DFT results

According to r²SCAN, Ag1 O6 V1 W1 (Cc, #9) has an average volume per atom of 15 Å3/atom.
At the r2SCANh level, In1 Na2 Rh1 S4 (R-3m, #166) shows an average volume per atom of 19 Å3/atom.
According to r²SCAN, Al2 Mg1 N11 Zr7 (Cm, #8) has an average volume per atom of 12 Å3/atom.
At the r2SCAN+rVV10 level, Cu1 K1 S1 (Pnma, #62) shows an average volume per atom of 29 Å3/atom.